compound & symmetry & functional & remark & mean atomic volume [Å³ per atom] \\
\hline
Be$_3$MgTe$_4$ & #215 & GGA-PBEsol & - & 24.7 \\
Ba$_2$LaRuS$_6$ & #225 & SevenNet-l3i5 (machine-learned potential) & not the ground state & 26.5 \\